Calculated properties

## homoepitaxial Cu adatom at a close-packed step of Cu(100), Al solute atoms sitting in every other site of the step edge
RPBE results
remark: the added element's arrangement is assumed
ΔE(terrace → step foot): -0.300 eV